Calculated properties

Compound, Symmetry, Case, Functional, Remark, Valence band maximum below the vacuum level [eV]
baddeleyite-type ScOF(010) surface, -, 5.1 Å thick film, LDA, -, 4.17
MgZrO₃(112̄0) surface, #148, 8.0 Å thick film, HISS, -, 7.95
Ag2HgGeSeTe3, Cm, "(010) surface, 4.4 Å film", r2SCAN, -, 5.68
MgS(101̄0) surface, #186, 6.9 Å thick film, r2SCAN, -, 6.92
PbSnSSe(010) surface, #11, 4.2 Å thick film, PBEsol, -, 4.72
ordered Ga₀.₈Al₀.₂P₀.₆As₀.₄(112̄0) surface, #160, 3.9 Å thick film, PBEsol, -, 5.53
MgZn₂N₂(101̄1) surface, #164, 12.8 Å thick film, HSE06, -, 4.25
Ca₄BiTe₂Br(100) surface, #139, 9.4 Å thick film, HISS+SOC, -, 3.97
Pb₅SnS₆(110) surface, #10, 7.2 Å thick film, r2SCAN, -, 5.17
InTaOBr₄, #5, "freestanding sheet, N = 2 layers", rVV10, -, 6.18
KMoPO₅Cl(100) surface, #129, 6.4 Å thick film, HISS, -, 7.15
Sr₂NH(101̄0) surface, #166, 5.4 Å thick film, TASK, -, 1.42
CaTlTeI, #160, "freestanding sheet, N = 2 layers", rVV10, doubtful, 6.02
In5GaTeSe5, -, sheet, LDA, doubtful, 5.87
Fr₃IrF₆(110) surface, #225, 13.6 Å thick film, r2SCAN, "doubtful: the cells may differ in a second way, such as a distortion that only some of them made, so their differences needn't come from the stated change", 3.56
ordered In₀.₆Al₀.₄Sb(112̄0) surface, #160, 4.5 Å thick film, WC, -, 4.85
CsNaTe(100) surface, #129, 10.5 Å thick film, PBEsol, -, 3.63
Sn₃O₄(100) surface, #55, 14.6 Å thick film, HSE06, -, 5.62
CsAlSe2, C2/c, "(100) surface, 10.6 Å film", PBEsol+D3, -, 4.49
Ca₂V₂O₇(110) surface, #12, 5.6 Å thick film, PBEsol+U, -, 6.40
ordered In₀.₅Al₀.₅N(010) surface, #33, 16.6 Å thick film, HSE06, -, 6.23
half-Heusler LiMgN(110) surface, -, 3.5 Å thick film, LDA, -, 3.63
SnSi₆C(010) surface, #8, 7.3 Å thick film, rev-vdW-DF2, -, 4.72
MgCu₂SiSe₃Te(010) surface, #8, 8.2 Å thick film, r2SCAN, -, 5.69
ordered In₀.₂₅Ga₀.₇₅Se, -, "substitutional aluminum impurity at the gallium site (site 3 of 3) in a sheet, on 1 of 12 sublattice sites", r²SCAN+rVV10, doubtful, 6.16
ZrTi2Sn2S10, C2/m, "sheet, 2 layers", rVV10, -, 6.56
KLaS₂(112̄0) surface, #166, 8.5 Å thick film, LDA, -, 4.62
Cr₂MnZnF₈(100) surface, #12, 6.8 Å thick film, HSE06, not the ground state, 4.08
Fr₂Zn₂Te₃(010) surface, #12, 11.2 Å thick film, HSE06, doubtful: the cell's symmetry or starting geometry may have kept it from a lower structure, 4.44
Na₂ZnSiSe₄(100) surface, #82, 6.7 Å thick film, LDA, -, 5.72
BaAgI3, C2/m, "(001) surface, 20.3 Å film", rMS-RPBEl, -, 5.23
HfNH(110) surface, #216, 8.7 Å thick film, r2SCAN, -, 4.68